DFT results

Crystal & System & Theory & Remark & Result \\
\hline
krypton–tantalum neutral-atom pair in isolation & screened-to-unscreened ratio of the internuclear potential, for the lowest state found & scalar-relativistic r2SCAN & not checked against measurements; lacks spin-orbit coupling, which matters here & screening function Φ(R = 3 Å) 8.61e-06; screening function Φ(R = 3.25 Å) 4.2e-06; screening function Φ(R = 3.5 Å) 1.72e-06 \\
fluorine–cesium neutral-atom pair in isolation & screened-to-unscreened ratio of the internuclear potential, for the lowest state found & scalar-relativistic r2SCAN & not checked against measurements & screening function Φ(R = 0.2 Å) 0.249; screening function Φ(R = 0.25 Å) 0.191; screening function Φ(R = 0.3 Å) 0.152; screening function Φ(R = 0.35 Å) 0.124; screening function Φ(R = 0.4 Å) 0.101; screening function Φ(R = 0.45 Å) 0.0821 \\
zirconium–tin neutral-atom pair in isolation & screened-to-unscreened ratio of the internuclear potential, for the lowest state found & scalar-relativistic r2SCAN & not checked against measurements & screening function Φ(R = 0.7 Å) 0.0241; screening function Φ(R = 0.8 Å) 0.0164; screening function Φ(R = 0.9 Å) 0.0114; screening function Φ(R = 1 Å) 0.00814 \\
magnesium–iridium neutral-atom pair in isolation & screened-to-unscreened ratio of the internuclear potential, for the lowest state found & scalar-relativistic r2SCAN & not checked against measurements & screening function Φ(R = 0.25 Å) 0.164; screening function Φ(R = 0.3 Å) 0.126; screening function Φ(R = 0.35 Å) 0.0983; screening function Φ(R = 0.4 Å) 0.0784; screening function Φ(R = 0.45 Å) 0.0630; screening function Φ(R = 0.5 Å) 0.0507 \\
potassium–rhenium neutral-atom pair in isolation & screened-to-unscreened ratio of the internuclear potential, for the lowest state found & scalar-relativistic r2SCAN & not checked against measurements; lacks spin-orbit coupling, which matters here & screening function Φ(R = 1 Å) 0.00693; screening function Φ(R = 1.1 Å) 0.00489; screening function Φ(R = 1.2 Å) 0.00349; screening function Φ(R = 1.3 Å) 0.00252; screening function Φ(R = 1.4 Å) 0.00180; screening function Φ(R = 1.5 Å) 0.00128 \\
strontium–platinum neutral-atom pair in isolation & screened-to-unscreened ratio of the internuclear potential, for the lowest state found & scalar-relativistic r2SCAN & not checked against measurements & screening function Φ(R = 0.35 Å) 0.0823; screening function Φ(R = 0.4 Å) 0.0648; screening function Φ(R = 0.45 Å) 0.0513; screening function Φ(R = 0.5 Å) 0.0404; screening function Φ(R = 0.6 Å) 0.0259; screening function Φ(R = 0.7 Å) 0.0175 \\
boron–vanadium neutral-atom pair in isolation & screened-to-unscreened ratio of the internuclear potential, for the lowest state found & scalar-relativistic r2SCAN & not checked against measurements & screening function Φ(R = 0.35 Å) 0.155; screening function Φ(R = 0.4 Å) 0.127; screening function Φ(R = 0.45 Å) 0.106; screening function Φ(R = 0.5 Å) 0.0888 \\
yttrium–tantalum neutral-atom pair in isolation & screened-to-unscreened ratio of the internuclear potential, for the lowest state found & scalar-relativistic r2SCAN & not checked against measurements & screening function Φ(R = 0.8 Å) 0.0114; screening function Φ(R = 0.9 Å) 0.00784; screening function Φ(R = 1 Å) 0.00539 \\
zinc–palladium neutral-atom pair in isolation & screened-to-unscreened ratio of the internuclear potential, for the lowest state found & scalar-relativistic r2SCAN & not checked against measurements & screening function Φ(R = 1.3 Å) 0.00237; screening function Φ(R = 1.4 Å) 0.00155; screening function Φ(R = 1.5 Å) 0.000984; screening function Φ(R = 1.6 Å) 0.000588; screening function Φ(R = 1.8 Å) 0.000127; screening function Φ(R = 2 Å) -7.83e-05 \\
an isolated pair of neutral Mo and I atoms & lowest electronic state found, the interaction energy over the bare nuclei's repulsion & scalar-relativistic r2SCAN & not checked against measurements & screening function Φ(R = 0.35 Å) 0.0936; screening function Φ(R = 0.4 Å) 0.0736; screening function Φ(R = 0.45 Å) 0.0596; screening function Φ(R = 0.5 Å) 0.0493; screening function Φ(R = 0.6 Å) 0.0340; screening function Φ(R = 0.7 Å) 0.0230 \\
silicon–mercury neutral-atom pair in isolation & screened-to-unscreened ratio of the internuclear potential, for the lowest state found & scalar-relativistic r2SCAN & not checked against measurements & screening function Φ(R = 0.6 Å) 0.0337; screening function Φ(R = 0.7 Å) 0.0236; screening function Φ(R = 0.8 Å) 0.0169; screening function Φ(R = 0.9 Å) 0.0119; screening function Φ(R = 1 Å) 0.00828; screening function Φ(R = 1.1 Å) 0.00577 \\
chlorine–iridium neutral-atom pair in isolation & screened-to-unscreened ratio of the internuclear potential, for the lowest state found & scalar-relativistic r2SCAN & not checked against measurements & screening function Φ(R = 0.7 Å) 0.0217; screening function Φ(R = 0.8 Å) 0.0150; screening function Φ(R = 0.9 Å) 0.0102 \\
krypton–antimony neutral-atom pair in isolation & screened-to-unscreened ratio of the internuclear potential, for the lowest state found & scalar-relativistic r2SCAN & not checked against measurements & screening function Φ(R = 1.3 Å) 0.00358; screening function Φ(R = 1.4 Å) 0.00269; screening function Φ(R = 1.5 Å) 0.00201; screening function Φ(R = 1.6 Å) 0.00150; screening function Φ(R = 1.8 Å) 0.000838; screening function Φ(R = 2 Å) 0.000479 \\
an isolated pair of neutral Ag and Lu atoms & lowest electronic state found, the interaction energy over the bare nuclei's repulsion & scalar-relativistic r2SCAN & not checked against measurements & screening function Φ(R = 1.5 Å) 0.000746; screening function Φ(R = 1.6 Å) 0.000503; screening function Φ(R = 1.8 Å) 0.000209; screening function Φ(R = 2 Å) 5.42e-05; screening function Φ(R = 2.2 Å) -3.04e-05; screening function Φ(R = 2.4 Å) -7.68e-05 \\
technetium–rhodium neutral-atom pair in isolation & screened-to-unscreened ratio of the internuclear potential, for the lowest state found & scalar-relativistic r2SCAN & not checked against measurements; r2SCAN's free Tc atom has a configuration that isn't the lowest in CCSD(T) & screening function Φ(R = 1.6 Å) 0.000293; screening function Φ(R = 1.8 Å) -3.34e-05; screening function Φ(R = 2 Å) -0.000190 \\
strontium–thallium neutral-atom pair in isolation & screened-to-unscreened ratio of the internuclear potential, for the lowest state found & scalar-relativistic r2SCAN & not checked against measurements; lacks spin-orbit coupling, which matters here & screening function Φ(R = 1.1 Å) 0.00444; screening function Φ(R = 1.2 Å) 0.00323; screening function Φ(R = 1.3 Å) 0.00238; screening function Φ(R = 1.4 Å) 0.00177; screening function Φ(R = 1.5 Å) 0.00132; screening function Φ(R = 1.6 Å) 0.000991 \\
rhodium–iodine neutral-atom pair in isolation & screened-to-unscreened ratio of the internuclear potential, for the lowest state found & scalar-relativistic r2SCAN & not checked against measurements & screening function Φ(R = 0.35 Å) 0.0914; screening function Φ(R = 0.4 Å) 0.0722; screening function Φ(R = 0.45 Å) 0.0588; screening function Φ(R = 0.5 Å) 0.0486; screening function Φ(R = 0.6 Å) 0.0332; screening function Φ(R = 0.7 Å) 0.0223 \\
iridium–platinum neutral-atom pair in isolation & screened-to-unscreened ratio of the internuclear potential, for the lowest state found & scalar-relativistic r2SCAN & not checked against measurements & screening function Φ(R = 0.45 Å) 0.0409; screening function Φ(R = 0.5 Å) 0.0317; screening function Φ(R = 0.6 Å) 0.0195; screening function Φ(R = 0.7 Å) 0.0125; screening function Φ(R = 0.8 Å) 0.00825; screening function Φ(R = 0.9 Å) 0.00548 \\
an isolated pair of neutral Te and Tl atoms & lowest electronic state found, the interaction energy over the bare nuclei's repulsion & scalar-relativistic r2SCAN & not checked against measurements; lacks spin-orbit coupling, which matters here & screening function Φ(R = 2 Å) 8.88e-05; screening function Φ(R = 2.2 Å) -2.35e-05; screening function Φ(R = 2.4 Å) -7.91e-05 \\
cadmium–lutetium neutral-atom pair in isolation & screened-to-unscreened ratio of the internuclear potential, for the lowest state found & scalar-relativistic r2SCAN & not checked against measurements & screening function Φ(R = 1.5 Å) 0.000938; screening function Φ(R = 1.6 Å) 0.000684; screening function Φ(R = 1.8 Å) 0.000369; screening function Φ(R = 2 Å) 0.000200; screening function Φ(R = 2.2 Å) 0.000102; screening function Φ(R = 2.4 Å) 4.05e-05 \\
nitrogen–aluminum neutral-atom pair in isolation & screened-to-unscreened ratio of the internuclear potential, for the lowest state found & scalar-relativistic r2SCAN & not checked against measurements & screening function Φ(R = 1.3 Å) 0.00227; screening function Φ(R = 1.4 Å) -9.68e-05; screening function Φ(R = 1.5 Å) -0.00156 \\
fluorine–rhodium neutral-atom pair in isolation & screened-to-unscreened ratio of the internuclear potential, for the lowest state found & scalar-relativistic r2SCAN & not checked against measurements & screening function Φ(R = 0.2 Å) 0.262; screening function Φ(R = 0.25 Å) 0.203; screening function Φ(R = 0.3 Å) 0.159; screening function Φ(R = 0.35 Å) 0.126; screening function Φ(R = 0.4 Å) 0.103; screening function Φ(R = 0.45 Å) 0.0845 \\
argon–rhodium neutral-atom pair in isolation & screened-to-unscreened ratio of the internuclear potential, for the lowest state found & scalar-relativistic r2SCAN & not checked against measurements & screening function Φ(R = 0.6 Å) 0.0432; screening function Φ(R = 0.7 Å) 0.0304; screening function Φ(R = 0.8 Å) 0.0207; screening function Φ(R = 0.9 Å) 0.0140; screening function Φ(R = 1 Å) 0.00960; screening function Φ(R = 1.1 Å) 0.00675 \\
isolated Ar⁰–Ar⁰ atom pair & screened-to-unscreened ratio of the internuclear potential, for the lowest state found & scalar-relativistic r2SCAN & this method missed its lab check on noble gases' repulsion below 80 eV & screening function Φ(R = 0.15 Å) 0.363; screening function Φ(R = 0.2 Å) 0.278; screening function Φ(R = 0.25 Å) 0.222; screening function Φ(R = 0.3 Å) 0.184; screening function Φ(R = 0.35 Å) 0.148; screening function Φ(R = 0.4 Å) 0.120 \\
sulfur–thallium neutral-atom pair in isolation & screened-to-unscreened ratio of the internuclear potential, for the lowest state found & scalar-relativistic r2SCAN & not checked against measurements; lacks spin-orbit coupling, which matters here & screening function Φ(R = 1 Å) 0.00788; screening function Φ(R = 1.1 Å) 0.00557; screening function Φ(R = 1.2 Å) 0.00394; screening function Φ(R = 1.3 Å) 0.00276; screening function Φ(R = 1.4 Å) 0.00189; screening function Φ(R = 1.5 Å) 0.00123 \\
sodium–vanadium neutral-atom pair in isolation & screened-to-unscreened ratio of the internuclear potential, for the lowest state found & scalar-relativistic r2SCAN & not checked against measurements; r2SCAN's free V atom has a configuration that isn't the lowest in CCSD(T) & screening function Φ(R = 0.7 Å) 0.0367; screening function Φ(R = 0.8 Å) 0.0278; screening function Φ(R = 0.9 Å) 0.0214; screening function Φ(R = 1 Å) 0.0157; screening function Φ(R = 1.1 Å) 0.0112; screening function Φ(R = 1.2 Å) 0.00788 \\
boron–chromium neutral-atom pair in isolation & screened-to-unscreened ratio of the internuclear potential, for the lowest state found & scalar-relativistic r2SCAN & not checked against measurements & screening function Φ(R = 0.35 Å) 0.151; screening function Φ(R = 0.4 Å) 0.123; screening function Φ(R = 0.45 Å) 0.102; screening function Φ(R = 0.5 Å) 0.0856; screening function Φ(R = 0.6 Å) 0.0582; screening function Φ(R = 0.7 Å) 0.0379 \\
copper–rubidium neutral-atom pair in isolation & screened-to-unscreened ratio of the internuclear potential, for the lowest state found & scalar-relativistic r2SCAN & not checked against measurements & screening function Φ(R = 1.2 Å) 0.00349; screening function Φ(R = 1.3 Å) 0.00242; screening function Φ(R = 1.4 Å) 0.00166; screening function Φ(R = 1.5 Å) 0.00112; screening function Φ(R = 1.6 Å) 0.000742; screening function Φ(R = 1.8 Å) 0.000290 \\
argon–zinc neutral-atom pair in isolation & screened-to-unscreened ratio of the internuclear potential, for the lowest state found & scalar-relativistic r2SCAN & not checked against measurements & screening function Φ(R = 3 Å) 4.93e-05; screening function Φ(R = 3.25 Å) 2.34e-05; screening function Φ(R = 3.5 Å) 9.69e-06 \\
potassium–bromine neutral-atom pair in isolation & screened-to-unscreened ratio of the internuclear potential, for the lowest state found & scalar-relativistic r2SCAN & not checked against measurements & screening function Φ(R = 1.8 Å) 0.000972; screening function Φ(R = 2 Å) 8.29e-05; screening function Φ(R = 2.2 Å) -0.000492; screening function Φ(R = 2.4 Å) -0.000851 \\
lithium–strontium neutral-atom pair in isolation & screened-to-unscreened ratio of the internuclear potential, for the lowest state found & scalar-relativistic r2SCAN & not checked against measurements & screening function Φ(R = 0.8 Å) 0.0367; screening function Φ(R = 0.9 Å) 0.0285; screening function Φ(R = 1 Å) 0.0220; screening function Φ(R = 1.1 Å) 0.0169; screening function Φ(R = 1.2 Å) 0.0129; screening function Φ(R = 1.3 Å) 0.00991 \\
hydrogen–germanium neutral-atom pair in isolation & screened-to-unscreened ratio of the internuclear potential, for the lowest state found & scalar-relativistic r2SCAN & not checked against measurements & screening function Φ(R = 0.25 Å) 0.229; screening function Φ(R = 0.3 Å) 0.178; screening function Φ(R = 0.35 Å) 0.141; screening function Φ(R = 0.4 Å) 0.114; screening function Φ(R = 0.45 Å) 0.0940; screening function Φ(R = 0.5 Å) 0.0786 \\